| formula | space group | system | theory | remark | conduction-band effective mass [m0] | lab value |
|---|---|---|---|---|---|---|
| Sn<sub>2</sub>Ge<sub>2</sub>SSe<sub>3</sub> | No. 6 | +5.4% shear strain between [010] and [001] | rev-vdW-DF2 | - | 0.22 | - |
| lead zirconate titanate 50/50 (Pb<sub>2</sub>ZrTiO<sub>6</sub>) | No. 25 | - | LDA | doubtful | 0.99 | - |
| YGaN<sub>2</sub> | No. 166 | - | optB88-vdW | - | 0.44 | - |
| HfSi<sub>2</sub>Ge<sub>3</sub> | No. 156 | - | PBE | doubtful: the gap is so narrow that the bands may be inverted | 0.90 | - |
| columbite-type tin(IV) oxide | - | - | PBE+D3 | - | 0.14 | SnO2 (P42/mnm): electron mass = 0.3 m_e (density-of-states) |
| S1 Se1 Te1 Zn3 | P3m1, No. 156 | - | rev-vdW-DF2 | doubtful: the gap is so narrow that the bands may be inverted | 0.09 | - |
| TaVMoO<sub>8</sub> | No. 8 | -4.5% biaxial strain in the (100) plane | PBEsol | - | 1.01 | - |
| CaZrO<sub>2</sub>I<sub>2</sub> | No. 99 | at 0.5 GPa | PBE+D3(BJ) | - | 0.78 | - |
| InGa<sub>2</sub>AlAs<sub>4</sub> | No. 8 | on the lattice of InGa2AlP4 | PBE | - | 0.08 | - |
| MgHg2Zn2S5 | Imm2 | - | revTPSS | - | 0.14 | - |
| GaAlP<sub>2</sub> | No. 115 | - | optB88-vdW | - | 0.19 | - |
| ScBi<sub>2</sub>FeO<sub>6</sub> | No. 146 | +1% biaxial strain in the (0001) plane | PBEsol+U | doubtful | 2.70 | - |
| In2Al3As5 | R3m | +2% biaxial strain in the (0001) plane | LAK | - | 0.08 | - |
| MoSSe | - | atomically thin sheet, -1.5% uniaxial strain in its plane, at right angles to a shortest lattice vector | PBE | - | 0.54 | - |
| WMoS<sub>4</sub> | No. 6 | +2.25% biaxial strain in the (001) plane, other dimensions held | rev-vdW-DF2 | - | 0.54 | - |
| ScPbPI2 | P-6m2 | - | LDA | - | 0.88 | - |